First-principles data

With r2SCAN+rVV10, we obtain for a zinc-for-nickel substitution in NiCoY2O6 (space group R-3) (1/4 substitution) a net μ_spin per cell of 10 μB and a max. atomic spin moment ms of 1.502 μB.
With PET-MAD-S 1.6 (machine-learned potential), we obtain for a calcium-for-sodium substitution in GaNaSi (space group P-3m1) (1/18 substitution) an energy of substitution of -1.24 eV.
With r2SCAN, we obtain for InAl3NPAs2 (space group Pmm2) a ΔH_mix relative to In4NPAs2 (Pmm2) and Al4NPAs2 (Pmm2) of -12.10 meV per atom.
With DD-r2SCANH, we obtain for a rubidium-for-potassium substitution in TlKCl2 (space group P4/mmm) (1/8 substitution) a theoretical maximum gap around the Fermi energy of 3.879 eV and a theoretical ε(lowest unoccupied) − ε(highest occupied) of 3.879 eV.